First-principles data

Ta3SbO10 (space group P4mm) by DFT-LDA (remark: doubtful: it includes the strain energy of another functional's geometry) → formation energy -2.58 eV atom⁻¹
BaPbHf₂O₆ (space group P4/mmm, tetragonal), ε_biax = -1.5% in the (001) plane by TPSS → theoretical lowest direct band-gap energy E_dir 3.686 eV
KMnP (space group P4/nmm, tetragonal), pressure: 4 GPa by DFT (PBE) (remark: not the ground state) → net magnetic moment μ 0.43 Bohr magnetons per atom
ordered AlP₀.₅As₀.₅ (space group R3m, rhombohedral) by PET-OMat-S (machine-learned potential) → average volume per atom 22.2 A^3/atom
CaNdZnTaO₆ (space group F4̄3m, cubic) by LAK (remark: doubtful: it includes the strain energy of another functional's geometry) → formation energy -2.93 eV atom⁻¹
TiWO₄ (space group Cmmm, orthorhombic) by DFT (PBE) → average volume per atom 11.0 A^3/atom
D022 NbAl3 (space group I4/mmm) by DFT-LDA → lowest zone-center optical phonon frequency (negative if imaginary) 174.4 cm⁻¹
NaCl-type lanthanum arsenide, pressure: 3 GPa by DFT (PBEsol) (remark: doubtful) → mean density of states in a window of roughly ±0.2 eV centred on EF 0.129 states/eV per atom
La₃Ti₂FeO₉ (space group P4/mmm, tetragonal), pressure: 16 GPa by DFT-LDA → average volume per atom 10.6 A^3/atom
CuSnO₂ (space group P4mm, tetragonal) by PBE+D3(BJ) → formation energy -0.79 eV atom⁻¹
L12 ScGa₃ (space group Pm3̄m, cubic) by DFT-LDA (remark: without LO-TO splitting) → maximum zone-center phonon frequency (no LO-TO splitting) 262 cm⁻¹
Zr₂CoAuIn (space group Cmmm, orthorhombic) by MACE-MPA-0 (machine-learned potential) → average volume per atom 19.2 A^3/atom